Q: What does ωB97M-V//ωB97X-D3(BJ) give for gaseous RuF(CO) (name: carbonylfluororuthenium) (remark: not a one-electron transition, so may not be a spectrum's first strong band)?
A: The Ru 4d character of the vertically ionized orbital is 76 %, the F 2p character of the vertically ionized orbital is 10 %, the O 2p character of the vertically ionized orbital is 7 %, the C 2p character of the vertically ionized orbital is 6 % and the RMS radius of the orbital vacated by vertical ionization is 1.4 angstrom.

Task: estimate the ωB97M-V//ωB97X-D3(BJ) result for gaseous Ru(Me-amd) (name: (N,N'-dimethylacetamidinato)ruthenium) (remark: a ground state's spin is unsure; not a one-electron transition, so may not be a spectrum's first strong band).
Answer: Ru 4d character of the vertically ionized orbital 66 %, N 2p character of the vertically ionized orbital 18 %, N 2s character of the vertically ionized orbital 6 %, fraction of the vertically ionized orbital outside the occupied free-atom shells 7 % and RMS radius of the orbital vacated by vertical ionization 1.6 angstrom

Q: What does ωB97M-V//ωB97X-D3(BJ) give for gaseous RuOF4 (name: tetrafluorooxoruthenium)?
A: The Ru 4d character of the vertically ionized orbital is 58 %, the F 2p character of the vertically ionized orbital is 40 % and the RMS radius of the orbital vacated by vertical ionization is 1.3 angstrom.

Q: What does ωB97M-V//ωB97X-D3(BJ) give for gaseous Ru(allyl)(CO)3 (name: (allyl)tricarbonylruthenium)?
A: The Ru 4d character of the vertically ionized orbital is 46 %, the C 2p character of the vertically ionized orbital is 24 %, the C 2s character of the vertically ionized orbital is 14 %, the O 2p character of the vertically ionized orbital is 7 %, the fraction of the vertically ionized orbital outside the occupied free-atom shells is 7 % and the RMS radius of the orbital vacated by vertical ionization is 1.7 angstrom.